DFT results

Crystal	Case	Functional	Remark	Result
bare Cu(111) surface	ordered monolayer of the amine C4H11N (R-NH2 → RNH2*, R = butyl), surface density 3.64 molecules per nm², 1 in each cell	optB88-vdW on rev-vdW-DF2 geometries	not checked against measurements	energy of reaction per attached molecule starting from the unfunctionalised substrate and the gas (negative if downhill) -1.01 eV
bare Ru(0001) surface	ordered monolayer of the alcohol C18H38O (R-OH → RO* + ½ H2, R = octadecyl), surface density 4.54 molecules per nm², 2 in each cell	rev-vdW-DF2	not checked against measurements	energy of reaction per attached molecule starting from the unfunctionalised substrate and the gas (negative if downhill) -2.22 eV; grafting energy per unit area from the vapour onto the ungrafted surface (negative = favourable) -10.1 eV/nm²; work function of the bare surface 5.37 eV
bare Ni(111)	ordered monolayer of the thiol C2H6S (R-SH → RS* + ½ H2, R = ethyl), 3.85 molecules per nm², 1 per cell	rev-vdW-DF2	not checked against measurements	energy of reaction per attached molecule starting from the unfunctionalised substrate and the gas (negative if downhill) -1.76 eV; grafting energy per unit area from the vapour onto the ungrafted surface (negative = favourable) -6.8 eV/nm²; work function of the bare surface 5.37 eV
bare α-Al2O3(0001)	ordered monolayer of the carboxylic acid C5H10O2 (R-COOH → RCOO* + H*, R = butyl, H* on a surface anion), 3.41 molecules per nm², 2 per cell	BEEF-vdW on rev-vdW-DF2 geometries	not checked against measurements; a surface atom has sunk, which raises the work function, and another form may be as low	energy of reaction per attached molecule starting from the unfunctionalised substrate and the gas (negative if downhill) -2.18 eV
α-cristobalite SiO2(101) with 4.9 single silanols per nm²	ordered monolayer of the aminosilane C15H35NSi (O-H* + R-SiMe2(NMe2) → O-SiMe2R* + HNMe2, R = undecyl), 2.45 molecules per nm², 2 per cell	BEEF-vdW on rev-vdW-DF2 geometries	not checked against measurements	energy of reaction per attached molecule starting from the unfunctionalised substrate and the gas (negative if downhill) -1.55 eV
bare m-HfO2(-111) surface	ordered monolayer of the sulfonic acid C4H10O3S (R-SO3H → RSO3* + H*, R = butyl, H* on a surface anion), surface density 2.29 molecules per nm², 1 in each cell	rev-vdW-DF2	not checked against measurements	energy of reaction per attached molecule starting from the unfunctionalised substrate and the gas (negative if downhill) -3.40 eV; grafting energy per unit area from the vapour onto the ungrafted surface (negative = favourable) -7.8 eV/nm²
bare Cu2O(111)	ordered monolayer of the thiol C10H5F17S (R-SH → RS* + H*, R = 1H,1H,2H,2H-perfluorodecyl, H* on a surface anion), 3.23 molecules per nm², 1 per cell	r2SCAN+rVV10 on rev-vdW-DF2 geometries	not checked against measurements; a non-stoichiometric surface may be more stable; includes a rearrangement of the surface	energy of reaction per attached molecule starting from the unfunctionalised substrate and the gas (negative if downhill) -2.80 eV
bare Co(0001)	ordered monolayer of the phosphonic acid C4H11O3P (R-PO(OH)2 → RPO3* + H2, R = butyl), 4.76 molecules per nm², 1 per cell	BEEF-vdW on rev-vdW-DF2 geometries	not checked against measurements	energy of reaction per attached molecule starting from the unfunctionalised substrate and the gas (negative if downhill) -1.14 eV; work function of the bare surface 5.14 eV
bare Ag(111) surface	ordered monolayer of the phosphonic acid C10H6F17O3P (R-PO(OH)2 → RPO3H* + ½ H2, R = 1H,1H,2H,2H-perfluorodecyl), surface density 2.78 molecules per nm², 1 in each cell	BEEF-vdW on rev-vdW-DF2 geometries	not checked against measurements	energy of reaction per attached molecule starting from the unfunctionalised substrate and the gas (negative if downhill) -1.60 eV; work function of the bare surface 4.65 eV
clean TiO2 anatase (101)	ordered monolayer of the sulfonic acid C8H18O3S (R-SO3H → RSO3* + H*, R = octyl, H* on a surface anion), surface density 5.17 molecules per nm², 2 in each cell	rev-vdW-DF2	not checked against measurements	energy of reaction per attached molecule starting from the unfunctionalised substrate and the gas (negative if downhill) -2.02 eV; grafting energy per unit area from the vapour onto the ungrafted surface (negative = favourable) -10.4 eV/nm²
bare wurtzite ZnO(10-10)	ordered monolayer of the thiol C18H38S (R-SH → RS* + H*, R = octadecyl, H* on a surface anion), 3.98 molecules per nm², 2 per cell	r2SCAN+rVV10 on rev-vdW-DF2 geometries	not checked against measurements	energy of reaction per attached molecule starting from the unfunctionalised substrate and the gas (negative if downhill) -3.47 eV
bare W(110) surface	ordered monolayer of the thiol C4H10S (R-SH → RS* + ½ H2, R = butyl), surface density 4.72 molecules per nm², 1 in each cell	rev-vdW-DF2	not checked against measurements	energy of reaction per attached molecule starting from the unfunctionalised substrate and the gas (negative if downhill) -2.65 eV; grafting energy per unit area from the vapour onto the ungrafted surface (negative = favourable) -12.5 eV/nm²; work function of the bare surface 5.10 eV
bare m-ZrO2(-111) surface	ordered monolayer of the carboxylic acid C7H6O2 (R-COOH → RCOO* + H*, R = phenyl, H* on a surface anion), surface density 2.25 molecules per nm², 1 in each cell	rev-vdW-DF2	not checked against measurements	energy of reaction per attached molecule starting from the unfunctionalised substrate and the gas (negative if downhill) -2.60 eV; grafting energy per unit area from the vapour onto the ungrafted surface (negative = favourable) -5.9 eV/nm²
bare Mo(110) surface	ordered monolayer of the sulfonic acid C12H26O3S (R-SO3H → RSO3* + ½ H2, R = dodecyl), surface density 4.77 molecules per nm², 1 in each cell	rev-vdW-DF2	not checked against measurements	energy of reaction per attached molecule starting from the unfunctionalised substrate and the gas (negative if downhill) -3.47 eV; grafting energy per unit area from the vapour onto the ungrafted surface (negative = favourable) -16.5 eV/nm²; work function of the bare surface 4.83 eV
bare (100) surface of TiN	ordered monolayer of the alkyne C14H26 (R-C≡CH → RCC* + ½ H2, R = dodecyl), surface density 3.2 molecules per nm², 2 in each cell	BEEF-vdW on rev-vdW-DF2 geometries	not checked against measurements	energy of reaction per attached molecule starting from the unfunctionalised substrate and the gas (negative if downhill) -0.90 eV; work function of the bare surface 3.14 eV
bare Au(111)	ordered monolayer of the thiol C2H6S (R-SH → RS* + ½ H2, R = ethyl), 5.49 molecules per nm², 2 per cell	r2SCAN+rVV10 on rev-vdW-DF2 geometries	not checked against measurements; without the metal adatoms that real thiolates bind; without the herringbone reconstruction	energy of reaction per attached molecule starting from the unfunctionalised substrate and the gas (negative if downhill) -0.60 eV